formula & symmetry & theory & remark & result \\
\hline
ReUB$_{3}$ & P6$_{3}$/mmc & r2SCAN & - & shear modulus μ 195 GPa; elastic modulus (E) 465 GPa \\
Cu$_{2}$YP$_{2}$ & P-3m1 & r2SCAN & - & density 5.49 g/cc; E$_{compound}$ − E$_{competing}$ phases -7 meV atom⁻¹; E$_{coh}$ 4.57 eV per atom; electronic density of states at the Fermi level N(E$_{F}$) 0.46 per eV per atom \\
Zr2Cu2In & P42/mnm & r2SCAN & the magnetic order is undecided & magnetization M 0.16 Bohr magnetons per atom \\
α-K$_{2}$ZnBr$_{4}$ & - & r2SCAN+rVV10 & - & E$_{form}$ -1.60 eV per atom \\